DFT results

MnO₃Zn [Pnma]
functional: r2SCAN+U shifted to the HSE06 gap
computed absorption onset relative to the band gap: 0.33 eV
E_onset (direct absorption, α = 10/μm): 2.82 eV
coefficient of direct absorption for 589 nm light: 0.00 per μm
limiting efficiency of a 0.5-micrometre-thick solar cell based on the direct absorption spectrum: 12.7 %

BaCa4Te5 [C2/m]
functional: r2SCAN shifted to the HSE06 gap with spin–orbit coupling
computed absorption onset relative to the band gap: 0.90 eV
E_onset (direct absorption, α = 10/μm): 3.19 eV
coefficient of direct absorption for 589 nm light: 0.00 per μm
limiting efficiency of a 0.5-micrometre-thick solar cell based on the direct absorption spectrum: 4.5 %

Li3Pb2PaS6 [C2/m]
functional: r2SCAN shifted to the HSE06 gap
computed absorption onset relative to the band gap: 0.70 eV
E_onset (direct absorption, α = 10/μm): 3.54 eV
coefficient of direct absorption for 589 nm light: 0.00 per μm
limiting efficiency of a 0.5-micrometre-thick solar cell based on the direct absorption spectrum: 4.0 %

MnNbO₆Sr₂ [I4/mmm]
functional: r2SCAN+U shifted to the HSE06 gap
computed absorption onset relative to the band gap: 0.48 eV
E_onset (direct absorption, α = 10/μm): 4.70 eV
coefficient of direct absorption for 589 nm light: 0.00 per μm
limiting efficiency of a 0.5-micrometre-thick solar cell based on the direct absorption spectrum: 5.6 %

PdGeRuO6 [P42nm]
functional: r2SCAN shifted to the HSE06 gap
computed absorption onset relative to the band gap: 0.13 eV
E_onset (direct absorption, α = 10/μm): 2.10 eV
coefficient of direct absorption for 589 nm light: 10 per μm
limiting efficiency of a 0.5-micrometre-thick solar cell based on the direct absorption spectrum: 23.3 %

H₆MnRbZn [P-6m2]
functional: r2SCAN shifted to the HSE06 gap
computed absorption onset relative to the band gap: 0.00 eV
E_onset (direct absorption, α = 10/μm): 2.13 eV
coefficient of direct absorption for 589 nm light: 0.00 per μm
limiting efficiency of a 0.5-micrometre-thick solar cell based on the direct absorption spectrum: 20.2 %

Na₃S₈Sc₃Te [R-3m]
functional: r2SCAN shifted to the HSE06 gap
computed absorption onset relative to the band gap: 0.31 eV
E_onset (direct absorption, α = 10/μm): 2.65 eV
coefficient of direct absorption for 589 nm light: 0.00 per μm
limiting efficiency of a 0.5-micrometre-thick solar cell based on the direct absorption spectrum: 9.3 %

BiO₈Sc₂Ta [Cmmm]
functional: r2SCAN shifted to the HSE06 gap
computed absorption onset relative to the band gap: 0.62 eV
E_onset (direct absorption, α = 10/μm): 3.24 eV
coefficient of direct absorption for 589 nm light: 0.053 per μm
limiting efficiency of a 0.5-micrometre-thick solar cell based on the direct absorption spectrum: 9.9 %

AcCsMo₂O₇ [P4/mmm]
functional: r2SCAN+U shifted to the HSE06 gap
computed absorption onset relative to the band gap: 0.53 eV
E_onset (direct absorption, α = 10/μm): 3.21 eV
coefficient of direct absorption for 589 nm light: 0.56 per μm
limiting efficiency of a 0.5-micrometre-thick solar cell based on the direct absorption spectrum: 11.5 %

KO₃PdSm [C2/m]
functional: r2SCAN shifted to the HSE06 gap
remark: 4f levels left out
computed absorption onset relative to the band gap: 0.61 eV
E_onset (direct absorption, α = 10/μm): 3.55 eV
coefficient of direct absorption for 589 nm light: 0.00 per μm
limiting efficiency of a 0.5-micrometre-thick solar cell based on the direct absorption spectrum: 3.5 %

K₂O₆PdRh₂ [C2/m]
functional: r2SCAN shifted to the HSE06 gap
computed absorption onset relative to the band gap: 0.16 eV
E_onset (direct absorption, α = 10/μm): 2.47 eV
coefficient of direct absorption for 589 nm light: 0.00 per μm
limiting efficiency of a 0.5-micrometre-thick solar cell based on the direct absorption spectrum: 12.2 %

PbIn2ThTe4 [P2/m]
functional: r2SCAN shifted to the HSE06 gap with spin–orbit coupling
computed absorption onset relative to the band gap: 0.56 eV
E_onset (direct absorption, α = 10/μm): 1.42 eV
coefficient of direct absorption for 589 nm light: 29 per μm
limiting efficiency of a 0.5-micrometre-thick solar cell based on the direct absorption spectrum: 6.8 %

ordered Ge₀.₁₈₇₅Si₀.₈₁₂₅ [P1]
functional: r2SCAN shifted to the HSE06 gap
computed absorption onset relative to the band gap: 1.53 eV
E_onset (direct absorption, α = 10/μm): 3.07 eV
coefficient of direct absorption for 589 nm light: 0.22 per μm
limiting efficiency of a 0.5-micrometre-thick solar cell based on the direct absorption spectrum: 6.0 %

Cu2CdGeTeS3 [Cm]
functional: r2SCAN shifted to the HSE06 gap
computed absorption onset relative to the band gap: 0.09 eV
E_onset (direct absorption, α = 10/μm): 2.15 eV
coefficient of direct absorption for 589 nm light: 9.6 per μm
limiting efficiency of a 0.5-micrometre-thick solar cell based on the direct absorption spectrum: 30.5 %

AsCsLiNa [P2₁/m]
functional: r2SCAN+rVV10 shifted to the HSE06 gap
computed absorption onset relative to the band gap: 0.40 eV
E_onset (direct absorption, α = 10/μm): 2.19 eV
coefficient of direct absorption for 589 nm light: 7.6 per μm
limiting efficiency of a 0.5-micrometre-thick solar cell based on the direct absorption spectrum: 25.4 %

NaO₈OsP₂ [C2/m]
functional: r2SCAN shifted to the HSE06 gap
computed absorption onset relative to the band gap: 0.01 eV
E_onset (direct absorption, α = 10/μm): 2.89 eV
coefficient of direct absorption for 589 nm light: 0.00 per μm
limiting efficiency of a 0.5-micrometre-thick solar cell based on the direct absorption spectrum: 14.6 %

CoIn2GeO6 [R3]
functional: r2SCAN+U shifted to the HSE06 gap
computed absorption onset relative to the band gap: 1.02 eV
E_onset (direct absorption, α = 10/μm): 4.50 eV
coefficient of direct absorption for 589 nm light: 0.00 per μm
limiting efficiency of a 0.5-micrometre-thick solar cell based on the direct absorption spectrum: 1.8 %

Li₄NpSc₃Se₈ [R-3m]
functional: r2SCAN shifted to the HSE06 gap
computed absorption onset relative to the band gap: 0.13 eV
E_onset (direct absorption, α = 10/μm): 2.21 eV
coefficient of direct absorption for 589 nm light: 5.9 per μm
limiting efficiency of a 0.5-micrometre-thick solar cell based on the direct absorption spectrum: 27.7 %

FrTcF8 [P4/nmm]
functional: r2SCAN shifted to the HSE06 gap
computed absorption onset relative to the band gap: 0.42 eV
E_onset (direct absorption, α = 10/μm): 3.66 eV
coefficient of direct absorption for 589 nm light: 0.00 per μm
limiting efficiency of a 0.5-micrometre-thick solar cell based on the direct absorption spectrum: 3.2 %

WMo3Se2S6 [P-6m2]
functional: r2SCAN+rVV10 shifted to the HSE06 gap
computed absorption onset relative to the band gap: 0.80 eV
E_onset (direct absorption, α = 10/μm): 2.14 eV
limiting efficiency of a 0.5-micrometre-thick solar cell based on the direct absorption spectrum: 13.7 %

Sb2S3 [P21/c]
functional: r2SCAN+rVV10 shifted to the HSE06 gap
computed absorption onset relative to the band gap: 0.22 eV
E_onset (direct absorption, α = 10/μm): 2.89 eV
coefficient of direct absorption for 589 nm light: 0.00 per μm
limiting efficiency of a 0.5-micrometre-thick solar cell based on the direct absorption spectrum: 13.3 %

FGeLaMg [P4/nmm]
functional: r2SCAN shifted to the HSE06 gap
computed absorption onset relative to the band gap: 0.17 eV
E_onset (direct absorption, α = 10/μm): 1.50 eV
coefficient of direct absorption for 589 nm light: 38 per μm
limiting efficiency of a 0.5-micrometre-thick solar cell based on the direct absorption spectrum: 9.5 %

AuO₆V₂ [P-1]
functional: r2SCAN+U shifted to the HSE06 gap
computed absorption onset relative to the band gap: 0.08 eV
E_onset (direct absorption, α = 10/μm): 1.67 eV
coefficient of direct absorption for 589 nm light: 0.00 per μm
limiting efficiency of a 0.5-micrometre-thick solar cell based on the direct absorption spectrum: 20.3 %

CuRbSSe₂Zr [Cmcm]
functional: r2SCAN shifted to the HSE06 gap
computed absorption onset relative to the band gap: 0.04 eV
E_onset (direct absorption, α = 10/μm): 2.18 eV
coefficient of direct absorption for 589 nm light: 8.4 per μm
limiting efficiency of a 0.5-micrometre-thick solar cell based on the direct absorption spectrum: 31.6 %